Calculated properties

Crystal; Space group; Case; Theory; Curie temperature TC in the mean-field approximation from the spin-disordered state [K]
ScCoGe; P-62m, hexagonal; transition: Curie; r2SCAN disordered spins; 348